Calculated properties

PBEsol ΔSCF on r2SCAN geometries run on C (Fd-3m), substitutional aluminum dopant next to a substitutional magnesium dopant, charge -1, atom: Al with 6 C at 1.87 to 2.27 Å and 1 Mg at 2.19 Å, part of the defect (remark: such values missed their lab check, which had only other elements; one k-point can split like atoms by about 0.3 eV) finished: core-level Al 2p binding-energy shift (relative to Al on C's site at charge -1) = 0.90 eV
r2SCAN ΔSCF on HSE06 geometries run on a-Al2O3/a-In3GaZn2O8 stack, Al atom (bonded to 3 O at 1.75 to 1.81 Å and 1 In at 2.89 Å; 1.6 Å from the defect's centre; 0.3 Å into the amorphous Al2O3 from the interface) at an O vacancy (charge 0; 0.6 Å into the amorphous In3GaZn2O8 from the interface) in a stack (remark: atoms' shifts narrowly missed their lab check; one small model of the interface; the frozen core made Al's shifts 12% off in test molecules) finished: core-level Al 2p binding-energy shift (relative to the same atom without the defect) = -0.34 eV
HSE06 ΔSCF run on amorphous Al2O3 on amorphous SiO2, Al atom (bonded to 3 O at 1.74 to 1.89 Å and 1 Al at 2.67 Å; 1.4 Å from the defect's centre; at the interface) at an O vacancy (charge 0; 0.5 Å into the amorphous Al2O3 from the interface) in a stack (remark: atoms' shifts narrowly missed their lab check; one small model of the interface; the frozen core made Al's shifts 12% off in test molecules) finished: core-level Al 2p binding-energy shift (relative to the same atom without the defect) = -0.53 eV
r2SCAN ΔSCF run on metal-insulator-metal stack (amorphous Al2O3, Mo(110) electrodes, O excess of 6.2 atoms/nm²), Al atom (bonded to 4 O at 1.79 to 2.08 Å; 1.9 Å from the defect's centre; 2.9 Å into the amorphous Al2O3 from the electrode's outer plane) at an O vacancy (3.7 Å into the amorphous Al2O3 from the electrode's outer plane) in a stack (remark: atoms' shifts narrowly missed their lab check; one small model of the interface; the stack has a lower, rebuilt form; a final state screened by an electron from the metal, up to 1 eV under the poorly screened one; the frozen core made Al's shifts 12% off in test molecules) finished: core-level Al 2p binding-energy shift (relative to the same atom without the defect) = -0.63 eV
HSE06 ΔSCF on r2SCAN geometries run on MgO, aluminum atom occupying a magnesium lattice site next to a lithium atom occupying a magnesium lattice site, charge 0, atom: Al with 6 O at 1.93 to 2.02 Å, part of the defect (remark: such values missed their lab check, which had only other elements) finished: core-level Al 2p binding-energy shift (relative to Al on Mg's site at charge +1) = -0.42 eV
r2SCAN ΔSCF on HSE06 geometries run on a-Al2O3/a-InGaZnO4 stack, Al atom (bonded to 3 O at 1.71 to 1.75 Å and 1 N at 2.05 Å; bonded to the added N; 2.1 Å into the amorphous Al2O3 from the interface) at an O vacancy with 2 N in place of 2 O beside it (charge +6; 0.1 Å into the amorphous Al2O3 from the interface) in a stack (remark: atoms' shifts narrowly missed their lab check; one small model of the interface; includes a wider rearrangement of the stack; an unsure alignment; atoms move off their sites; the frozen core made Al's shifts 12% off in test molecules) finished: core-level Al 2p binding-energy shift (relative to the mean line inside the amorphous Al2O3 without the defect) = 2.56 eV
r2SCAN ΔSCF on HSE06 geometries run on Al2O3/Si(001), Al atom (bonded to 4 O at 1.75 to 1.79 Å; 3.2 Å from the defect's centre; 1.7 Å into the amorphous Al2O3 from the interface) at a Si dangling bond (backed by two Si and one O) with P in place of the Si (charge -1; spin moment 1 μB; 0.8 Å into the Si from the interface) in a stack (remark: atoms' shifts narrowly missed their lab check; one small model of the interface; the mean of any spin-split line; includes a wider rearrangement of the stack; the frozen core made Al's shifts 12% off in test molecules) finished: core-level Al 2p binding-energy shift (relative to the mean line inside the amorphous Al2O3 without the defect) = -1.38 eV
HSE06 ΔSCF run on Al2O3-on-Al0.25Ga0.75N heterostructure with (0001) substrate orientation, Al atom (bonded to 3 O at 1.79 to 2.00 Å and 1 N at 1.89 Å; 2.2 Å from the defect's centre; 1.1 Å into the amorphous Al2O3 from the interface at the N face (000-1) of Al0.25Ga0.75N) at an O vacancy (charge +2; 1.7 Å into the amorphous Al2O3 from the interface at the N face (000-1) of Al0.25Ga0.75N) in a stack (remark: atoms' shifts narrowly missed their lab check; one small model of the interface; the glass has partly ordered; includes a wider rearrangement of the stack; the frozen core made Al's shifts 12% off in test molecules) finished: core-level Al 2p binding-energy shift (relative to the same atom without the defect) = 1.64 eV
PBEsol ΔSCF on HSE06 geometries run on a-HfO2/a-Al2O3 stack, Al atom (bonded to 5 O at 1.80 to 2.00 Å; 2.6 Å from the defect's centre; 3.3 Å into the amorphous Al2O3 from the interface) at an O vacancy (charge +2; 3.1 Å into the amorphous Al2O3 from the interface) in a stack (remark: atoms' shifts narrowly missed their lab check; one small model of the interface; atoms move off their sites; the defect has rebonded away from its first site; the frozen core made Al's shifts 12% off in test molecules) finished: core-level Al 2p binding-energy shift (relative to the same atom without the defect) = 1.14 eV, initial-state part of the Al 2p shift (relative to the same atom without the defect) = 1.20 eV, final-state (screening) part of the Al 2p shift (relative to the same atom without the defect) = -0.06 eV
HSE06 ΔSCF run on Al2O3-on-In0.5Ga0.5As heterostructure with (110) substrate orientation, Al atom (bonded to 1 F at 1.74 Å and 4 O at 1.82 to 1.89 Å; bonded to the added F; 2.4 Å into the amorphous Al2O3 from the interface) at an As dangling bond (backed by two Ga and one In) with added F (charge 0; 0.3 Å into the amorphous Al2O3 from the interface) in a stack (remark: atoms' shifts narrowly missed their lab check; one small model of the interface; the alloy is an ordered stand-in; the passivant doesn't stay bonded at the defect; the defect has rebonded away from its first site; the frozen core made Al's shifts 12% off in test molecules) finished: core-level Al 2p binding-energy shift (relative to the mean line inside the amorphous Al2O3 without the defect) = -0.62 eV
HSE06 ΔSCF on r2SCAN geometries run on AlN, potassium atom occupying an aluminum lattice site, charge -2, atom: Al with 5 N at 1.92 to 2.19 Å, 4.6 Å from the defect (remark: such values missed their lab check, which had only other elements) finished: core-level Al 2p binding-energy shift (relative to the perfect crystal) = -0.60 eV
PBEsol ΔSCF on HSE06 geometries run on non-crystalline Al2O3 on the (-201) plane of beta-phase Ga2O3, Al atom (bonded to 4 O at 1.80 to 1.87 Å; 1.9 Å from the defect's centre; 2.6 Å into the amorphous Al2O3 from the interface) at an O vacancy (charge 0; 1.0 Å into the amorphous Al2O3 from the interface) in a stack (remark: atoms' shifts narrowly missed their lab check; one small model of the interface; the glass has partly ordered; the frozen core made Al's shifts 12% off in test molecules) finished: core-level Al 2p binding-energy shift (relative to the mean line inside the amorphous Al2O3 without the defect) = -0.42 eV, initial-state part of the Al 2p shift (relative to the mean line inside the amorphous Al2O3 without the defect) = 0.09 eV, final-state (screening) part of the Al 2p shift (relative to the mean line inside the amorphous Al2O3 without the defect) = -0.51 eV
r2SCAN ΔSCF on HSE06 geometries run on Al2O3/4H-SiC(0001), Al atom (bonded to 1 O at 1.79 Å, 1 C at 1.99 Å and 2 Al at 2.57 to 2.59 Å; 1.2 Å from the defect's centre; 1.2 Å into the amorphous Al2O3 from the interface at the C face (000-1) of 4H-SiC) at an O vacancy (charge -1; spin moment 1 μB; 1.8 Å into the amorphous Al2O3 from the interface at the C face (000-1) of 4H-SiC) in a stack (remark: atoms' shifts narrowly missed their lab check; one small model of the interface; the mean of any spin-split line; the frozen core made Al's shifts 12% off in test molecules) finished: core-level Al 2p binding-energy shift (relative to the same atom without the defect) = -1.99 eV
PBEsol ΔSCF on HSE06 geometries run on coherently strained Al0.25Ga0.75N on GaN(0001), Al atom (bonded to 4 N at 1.87 to 1.91 Å; 2.3 Å from the defect's centre; 0.9 Å into the Al0.25Ga0.75N from the interface at the N face (000-1) of GaN) at interstitial H (charge +1; 2.3 Å into the Al0.25Ga0.75N from the interface at the N face (000-1) of GaN) in a stack (remark: atoms' shifts narrowly missed their lab check; one small model of the interface; the alloy is an ordered stand-in; the frozen core made Al's shifts 12% off in test molecules) finished: core-level Al 2p binding-energy shift (relative to the mean line inside the Al0.25Ga0.75N without the defect) = 0.32 eV, initial-state part of the Al 2p shift (relative to the mean line inside the Al0.25Ga0.75N without the defect) = 0.30 eV, final-state (screening) part of the Al 2p shift (relative to the mean line inside the Al0.25Ga0.75N without the defect) = 0.02 eV
HSE06 ΔSCF on r2SCAN geometries run on cubic Y2O3, aluminum atom occupying an yttrium lattice site next to an oxygen interstitial, charge 0, on the Y site with 6 O at 2.25 to 2.33 Å, atom: Al with 5 O at 1.83 to 2.09 Å, part of the defect (remark: such values missed their lab check, which had only other elements) finished: core-level Al 2p binding-energy shift (relative to Al on Y's site at charge 0) = 0.13 eV
r2SCAN ΔSCF run on rhombohedral AlLaO3 (R-3c), nitrogen atom occupying an oxygen lattice site next to an oxygen monovacancy, charge +1, atom: Al with 4 O at 1.79 to 1.91 Å and 1 N at 1.86 Å, 1.9 Å from the defect (remark: such values missed their lab check, which had only other elements) finished: core-level Al 2p binding-energy shift (relative to the perfect crystal) = -0.41 eV, initial-state part of the Al 2p shift (relative to the perfect crystal) = -0.26 eV, final-state (screening) part of the Al 2p shift (relative to the perfect crystal) = -0.15 eV
PBEsol ΔSCF on HSE06 geometries run on Si3N4 on polar Al0.25Ga0.75N surfaces, Al atom (bonded to 3 N at 1.80 to 2.06 Å and 1 Si at 2.55 Å; 2.7 Å from the defect's centre; 0.6 Å into the Al0.25Ga0.75N from the interface at the N face (000-1) of Al0.25Ga0.75N) at an N vacancy (charge -1; 3.3 Å into the Al0.25Ga0.75N from the interface at the N face (000-1) of Al0.25Ga0.75N) in a stack (remark: atoms' shifts narrowly missed their lab check; one small model of the interface; the frozen core made Al's shifts 12% off in test molecules) finished: core-level Al 2p binding-energy shift (relative to the mean line inside the Al0.25Ga0.75N without the defect) = -0.91 eV, initial-state part of the Al 2p shift (relative to the mean line inside the Al0.25Ga0.75N without the defect) = -0.69 eV, final-state (screening) part of the Al 2p shift (relative to the mean line inside the Al0.25Ga0.75N without the defect) = -0.22 eV
HSE06 ΔSCF run on a-Al2O3/a-InGa3Zn2O8 stack, added Al atom (bonded to 4 O at 1.77 to 1.85 Å; 2.1 Å into the amorphous InGa3Zn2O8 from the interface) at Al on Ga's site (charge 0; 2.1 Å into the amorphous InGa3Zn2O8 from the interface) in a stack (remark: atoms' shifts narrowly missed their lab check; one small model of the interface; the frozen core made Al's shifts 12% off in test molecules; includes this model's interface dipole) finished: core-level Al 2p binding-energy shift (relative to the mean line inside the amorphous Al2O3 without the defect) = 0.24 eV
PBEsol ΔSCF on HSE06 geometries run on amorphous ZrO2 on amorphous Al2O3, Al atom (bonded to 4 O at 1.76 to 1.95 Å and 1 Zr at 3.20 Å; 1.8 Å from the defect's centre; 1.0 Å into the amorphous Al2O3 from the interface) at an O vacancy (charge +1; spin moment 1 μB; 0.5 Å into the amorphous Al2O3 from the interface) in a stack (remark: atoms' shifts narrowly missed their lab check; one small model of the interface; the mean of any spin-split line; includes a move of the unpaired electrons, which photoemission may not show; the frozen core made Al's shifts 12% off in test molecules) finished: core-level Al 2p binding-energy shift (relative to the mean line inside the amorphous Al2O3 without the defect) = -0.70 eV